Computed values

WRu₃CoSi₅ in P4mm by MACE-MPA-0 (machine-learned potential) -> formation energy -0.42 eV per atom
Ga2Bi2S5 in P-3m1 by HSE06 (remark: doubtful: it includes the strain energy of another functional's geometry) -> formation energy -0.30 eV per atom
Sr2BiTaO6 in Fm-3m by vdW-DF-cx (remark: doubtful: it includes the strain energy of another functional's geometry) -> formation energy -2.61 eV per atom
ScBiSeTe2 in R-3m by mBEEF (remark: doubtful: it includes the strain energy of another functional's geometry) -> formation energy -0.83 eV per atom
Na₂MnSnS₄ in I-4 by vdW-DF-cx (remark: doubtful: it includes the strain energy of another functional's geometry) -> formation energy -0.91 eV per atom
Cu₂SnSiP₄ in Aem2 by PET-OMAD-S (machine-learned potential) -> formation energy -0.06 eV per atom
GdAlH₆ in R-3m by SevenNet-l3i5 (machine-learned potential) -> formation energy -0.29 eV per atom
β-BaHfP₂O₈ by r2SCAN -> formation energy -3.17 eV per atom
Li₄HgP₂ in R-3m by LDA (remark: doubtful: it includes the strain energy of another functional's geometry) -> formation energy -0.55 eV per atom
Ba2Ca2Zn2AsPBi2 in Cm by r2SCAN -> formation energy -1.02 eV per atom
Cu₂ZnTiS₄ in Pmn2₁ by BLYP (remark: doubtful: it includes the strain energy of another functional's geometry) -> formation energy -0.90 eV per atom
InAl₄P₄Sb in R3m by PBEsol -> formation energy -0.37 eV per atom
Ge₂C₃ in Imma by optB88-vdW (remark: doubtful: it includes the strain energy of another functional's geometry) -> formation energy 0.65 eV per atom
Re₅Fe₃ in Cmmm by PBEsol -> formation energy 0.05 eV per atom
Mg₂Cd₃S₄Se in Imm2 by PET-OMAD-S (machine-learned potential) -> formation energy -0.92 eV per atom
NaNbS₃ in Amm2 by r2SCAN -> formation energy -1.06 eV per atom
Rb2PdBrCl2I in Amm2 by HSE06 -> formation energy -1.42 eV per atom
ScCoZn in Imma by PBEsol -> formation energy -0.35 eV per atom
mercury(II) molybdate in C2/c by r2SCAN -> formation energy -1.60 eV per atom
WSnPtS₆ in P3m1 by LDA (remark: doubtful: it includes the strain energy of another functional's geometry) -> formation energy -0.52 eV per atom
Ca2ZnSn2 in C2/m by vdW-DF-C09 (remark: doubtful: it includes the strain energy of another functional's geometry) -> formation energy -0.61 eV per atom
Mn3P in I-4 by r2SCAN (remark: doubtful) -> formation energy -0.37 eV per atom
Bi₄Se₃ in C2/m by optPBE-vdW -> formation energy -0.27 eV per atom
Pt₇Pd₂ in P-62m by r2SCAN -> formation energy 0.08 eV per atom
Y₂AlCo₃ in R-3m by N12 -> formation energy -0.32 eV per atom
Ti₅Mo in P-3m1 by MACE-MPA-0 (machine-learned potential) -> formation energy 0.01 eV per atom
NbCo₄Al₅ in P4/mmm by PET-OMat-S (machine-learned potential) -> formation energy -0.55 eV per atom
Ba3As2N in P-62m by r2SCAN -> formation energy -0.94 eV per atom
Li₃AuI₄ in Amm2 by PET-OMat-S (machine-learned potential) -> formation energy -1.01 eV per atom
C28H24N2O4Te4 in P-1 by r2SCAN+D3(BJ) -> formation energy -0.09 eV per atom
V₂W₅ in C2/m by LDA (remark: doubtful: it includes the strain energy of another functional's geometry) -> formation energy -0.08 eV per atom
Sc₄FeCo in P4/mmm by r2SCAN (remark: doubtful: it includes the strain energy of another functional's geometry) -> formation energy -0.12 eV per atom